r²SCAN predicts that interstitial H in Ti2VN3 in Pnma has a binding energy of a single interstitial H atom of -2.25 eV, a partial atomic volume of a single added H atom of 3.9 Å3 and a change in total magnetization of the cell upon insertion of one H atom of 0.37 μB.